First-principles data

* amorphous SiO2 slab carrying 4.1 F atoms per nm² of surface, etch step (*O)SiF3 + CHF3(g) → *OCHF2 + SiF4(g) (CHF3 breaking the last Si-O back bond; once the site has reacted with 1 HF), reacting Si initially has nearest neighbors F at 1.56, 1.57 and 1.57 Å and O at 1.61 Å and loses its bond to the one at 1.61 Å, 1.45 nm² cell: transition-state theory on rev-vdW-DF2//r²SCAN+rVV10 (remark: r2SCAN+rVV10 missed its lab check on barriers; one patch of a glass that a learned potential made; one site of one small amorphous model; the surface is metastable, as it has a lower form) log10 of the rate of crossing the barrier in s⁻¹ (from the gas at 1 Torr, per free site, 25 °C) -37.4, log10 of the rate of crossing the barrier in s⁻¹ (from the gas at 1 Torr, per free site, 250 °C) -21.0, log10 of the rate of crossing the barrier in s⁻¹ (from the gas at 1 Torr, per free site, 600 °C) -12.1, log10 of the rate constant of crossing the barrier in s⁻¹ (from the adsorbed state, 25 °C) -27.8
* (110) face of silicon capped with hydrogen atoms, reaction SiCl4(g) + H* → SiCl3* + HCl(g) (exchange with a surface group; the two bonds swap partners) at a surface Si atom, 1.25 nm² supercell: transition-state theory on rev-vdW-DF2//r²SCAN+rVV10 (remark: not checked against measurements; another reaction may be faster) log10 of the rate of crossing the barrier in s⁻¹ (from the gas at 1 Torr, per free site, 400 °C) -15.0, log10 of the rate of crossing the barrier in s⁻¹ (from the gas at 1 Torr, per free site, 600 °C) -10.9, log10 of the rate of crossing the barrier in s⁻¹ (from the gas at 1 Torr, per free site, 800 °C) -8.3, log10 of the rate of crossing the barrier in s⁻¹ (from the gas at 1 Torr, per free site, 1000 °C) -6.5, log10 of the rate constant of crossing the barrier in s⁻¹ (from the adsorbed state, 400 °C) -6.1, log10 of the rate constant of crossing the barrier in s⁻¹ (from the adsorbed state, 600 °C) -1.8